1. thermal ALD of Ir on Ir(211) from Ir(MeCp)(cod), then O3, then H2, doses: 10 Pa for 2 s then 100 Pa for 10 s then 100 Pa for 10 s, with 5 s purges, cod: 1,5-cyclooctadiene: a mean-field microkinetic model on r2SCAN+rVV10//rev-vdW-DF2 (worse than guessing on published processes) (remark: this model missed its lab check; every site acts as a step edge in the model; the precursor already loosens a ligand as it lands; the model has no sink for the precursor's carbon, so any that stays limits growth; no growth of Ir, with solid C favoured; that may be false, as this functional puts deposition too far uphill) net Ir GPC at 100 °C 0.00 atoms/nm²
2. two-step thermal ALD of IrSi on the Si termination of IrSi(011) (axis convention b < a < c) with the (C5H5)Ir(CO)2 half-cycle followed by the SiH3CH3 half-cycle, doses: 10 Pa for 2 s then 100 Pa for 10 s, with 5 s purges: a mean-field microkinetic model on rev-vdW-DF2 (worse than guessing on published processes) (remark: this model missed its lab check; growth from the precursor alone may be false; the precursor already loosens a ligand as it lands; the model has no sink for the precursor's carbon, so any that stays limits growth; no growth of IrSi, with solid C favoured; that may be false, as this functional puts deposition too far uphill) net Ir GPC at 100 °C 0.00 atoms/nm², net Si GPC at 100 °C 0.00 atoms/nm²